2H-WSe₂, Vac_Se–Vac_W complex, 2H polytype, at the measured lattice, charge 0, atom: Se with 3 W at 2.45 to 2.56 Å, 3.2 Å from the defect; r2SCAN ΔSCF (remark: such values missed their lab check, which had only other elements); Se 3d core-level shift relative to the perfect crystal 0.23 eV; initial-state component of the selenium 3d XPS chemical shift, referenced to the defect-free host 0.27 eV; screening contribution to the Se 3d binding-energy shift with respect to the pristine crystal -0.04 eV